First-principles data

| Compound | Space group | Theory | Enthalpy of mixing ΔH_mix with respect to pure Fm3̄m aluminum and Fm3̄m nickel [meV atom⁻¹] |
|---|---|---|---|
| monoclinic intermetallic AlNi₅ | C2/m | MEAM (force field) | -223.5 |